Q: What does rev-vdW-DF2 give for the (11-20) facet of SnGe5 (tin germanide) (P3m1, #156) (4.2 Å layer with hydrogen surface passivation)?
A: The VBM depth below vacuum is 5.12 eV.

Q: What does PW91 give for a free-standing 2D crystal of Al2Ga4Se5S (remark: doubtful)?
A: The conduction band minimum below the vacuum level is 3.70 eV.

Q: What does DFT (LDA) give for the (110) surface of NiCu3 (Pmmm) (8.2 Å film) (remark: doubtful)?
A: The density of states within about 0.2 eV of the Fermi energy is 0.595 states/eV per atom.

Q: What does DFT-PBE give for the (100) facet of W-Ni compound W2Ni (I4/mmm, #139) (8.0 Å slab)?
A: The surface energy per unit area is 2.75 J m-2.

Task: estimate the r2SCAN+rVV10 result for SrBiSbO6 (P312, #149).
Answer: bulk modulus 95 GPa

Q: What does DFT-PBEsol give for the (100) facet of ZrSiS (zirconium silicon sulfide) (P4/nmm, #129) (5.3 Å slab) (remark: doubtful: it includes the strain energy of another functional's geometry)?
A: The surface energy per unit area is 1.94 J m-2.

Q: What does DFT-r2SCAN give for the (010) facet of RuIrO4 (ruthenium iridium oxide) (Cmmm, #65) (9.5 Å slab)?
A: The surface energy per unit area is 1.59 J m-2.

Task: estimate the DFT-PBEsol result for LiNbF3 (lithium niobium fluoride) (R-3c, #167).
Answer: density ρ 4.646 g cm⁻³, avg. NN distance rNN 1.927 Å, a 5.696 Å, c-axis lattice parameter 11.97 Å and average distance from Nb to its 6 nearest neighbors 2.158 Å

Q: What does HSE06@PBE give for the (11-20) facet of MgCdSe2 (magnesium cadmium selenide) (P3m1, #156) (4.3 Å slab)?
A: The calculated min. direct gap is 3.414 eV.

Task: estimate the MACE-MPA-0 (machine-learned potential) result for a neutral Ga vacancy (V_{Ga}) in wurtzite gallium(III) nitride (P63mc, #186) (36-atom supercell, N-rich conditions).
Answer: defect formation enthalpy ΔHf 4.86 eV

Q: What does PET-OMat-S (machine-learned potential) give for the (101) surface of CoIrSi4 (P4/mmm) (12.8 Å film)?
A: The surface energy per unit area is 1.04 J m-2.

Task: estimate the DFT-PBEsol result for Pt on the Co site (Pt_{Co}) in CoCuSi2 (cobalt copper silicide) (Pmc21, #26) (with 12.5% platinum).
Answer: a 3.397 Å, b-axis length 5.643 Å, c-axis lattice parameter 5.176 Å, ⟨dNN⟩ (dopant site, 6-fold coordination) 2.438 Å and volumetric strain based on volume per atom 2.014 %

Q: What does r2SCAN+SOC give for NbWSe4 (niobium tungsten selenide) (Cm, #8)?
A: The density of states within about 0.2 eV of the Fermi energy is 0.456 states/eV per atom.

Q: What does AM05 give for HfZrTi2O8 (hafnium zirconium titanium oxide) (P2, #3)?
A: The enthalpy of formation is -3.31 eV/atom.

Q: What does r2SCAN+D3(BJ) give for a free-standing 2D crystal of In6Se5S (Cm, #8) (1-layer)?
A: The energy of cleavage is 0.25 J m-2.

Q: What does HSE06@PBE give for the (001) facet of GaCl2 (gallium(II) chloride) (Pnna, #52) (14.2 Å slab)?
A: The calculated electronic band gap is 4.73 eV.

Task: estimate the DFT-r2SCAN result for Si on the As site (Si_{As}) in Ag3AsO4 (silver(I) arsenate) (P-43n, #218) (on 1 of 4 sublattice sites) (remark: doubtful).
Answer: density of states within about 0.4 eV of the Fermi energy 0.191 states/eV per atom

Task: estimate the DFT (LDA) result for α-silicon nitride.
Answer: a 7.724 Å and c-axis lattice parameter 5.599 Å
Experiment gives it a = 7.8 Å (α, hexagonal).

Task: estimate the DFT-r2SCAN result for the (100) facet of LuNi2B2C (lutetium nickel borocarbide) (I4/mmm, #139) (3.4 Å slab) (remark: doubtful: it includes the strain energy of another functional's geometry).
Answer: surface energy per unit area 2.40 J m-2

Q: What does DFT-PBEsol give for Bi on the Pt site (Bi_{Pt}) in a sheet of PtTe2 (platinum ditelluride) (on 1 of 12 sublattice sites)?
A: The net magnetic moment of the simulation cell (spin only) is 0.975 μ_B and the maximum local spin moment is 0.151 μ_B.

Task: estimate the DFT-PBEsol result for CoSe (cobalt(II) selenide) (P-3m1, #164).
Answer: density of states within about 0.4 eV of the Fermi energy 0.923 states/eV per atom

Task: estimate the HSEsol result for a scheelite-type silver perrhenate(001) slab (11.6 Å slab).
Answer: conduction band minimum below the vacuum level 4.83 eV

Q: What does SCAN give for TiTaCN (R3m, #160)?
A: The density of states within about 0.4 eV of the Fermi energy is 0.322 states/eV per atom.

Task: estimate the DFT-PBE result for a free-standing 2D crystal of rhombohedral graphite (carbon) (3 monolayers) (remark: doubtful: it includes the strain energy of another functional's geometry).
Answer: energy of cleavage -0.11 J m-2